First-principles data

With one-shot HSE06 on r²SCAN+rVV10 orbitals and geometries, we obtain for a Pca2_1 HfO2 (101) slab in vacuum (8 cation layers) (P ∥ c, 1×2 cell, 1 O²⁻ moved (P− face → P+ face) per 73 Å²) (remark: not checked against measurements; the k-mesh can miss a band edge) a depth of the bulk conduction band minimum below the vacuum level of the positive polar face of 1.78 eV and an EA (bulk band edge, negative polar face) of 1.15 eV.
With one-shot HSE06 on r²SCAN+rVV10 orbitals and geometries, we obtain for a free-standing (100) film of 6 cation layers cut from polar orthorhombic (Pca21) Hf0.5Zr0.5O2 (polar axis c, Hf and Zr in alternate planes, with 1 HF taken up on each face per 26 Å² cell) (remark: not checked against measurements; sensitive to the arrangement of H; the k-mesh can miss a band edge) a depth of the bulk conduction band minimum below the vacuum level of the positive polar face of 2.95 eV and an EA (bulk band edge, negative polar face) of 3.17 eV.
With one-shot HSE06 on r²SCAN+rVV10 orbitals and geometries, we obtain for a free-standing (010) film of 6 cation layers cut from polar orthorhombic (Pca21) ZrO2 (polar axis c, with 1 H2O taken up on each face per 27 Å² cell) (remark: not checked against measurements; sensitive to the arrangement of H; the k-mesh can miss a band edge) an EA (bulk band edge, mean of both faces) of 2.05 eV.
Calculations on a substrate-free GeO2 film (tetragonal rutile, P42/mnm) with (101) orientation and 6 layers of cations (clean film held at +2% biaxial lattice strain) with one-shot HSE06 on r²SCAN+rVV10 orbitals and geometries (remark: not checked against measurements; the k-mesh can miss a band edge) yield an EA (bulk band edge, mean of both faces) of 6.11 eV.
With one-shot HSE06 on r²SCAN+rVV10 orbitals and geometries, we obtain for a substrate-free ultrathin film of anatase-type TiO2 (parent space group I41/amd, (100) orientation, 4 cation layers) (adsorbate-free) (remark: not checked against measurements; one-shot gaps come out too wide in this compound; the k-mesh can miss a band edge) an average electron affinity (EA) of the top and bottom surfaces of 3.86 eV and a computed E_g (counting any surface states) of 4.34 eV.
Calculations on a freestanding (10-10)-oriented film of wurtzite AlN (P63mc, 4 cation layers thick) (adsorbate-free) with r²SCAN+rVV10 (remark: not checked against measurements; the k-mesh can miss a band edge) yield an EA (bulk band edge, mean of both faces) of 1.38 eV.